DFT results

With B3LYP-D4/C-PCM with no outer waters, we obtain for [Cr(HPO4)(H2O)5]⁺(aq) (octahedral, quartet, ligand bound by 1 phosphoryl O, protonated at phosphoryl O; ligand, in any protonation state: phosphate) a bond length from Cr to the ligand's phosphoryl O of 1.901 Å, a minimum Cr–O(H2O) bond distance of 2.001 angstrom and a longest Cr–O(aqua) distance of 2.039 angstrom.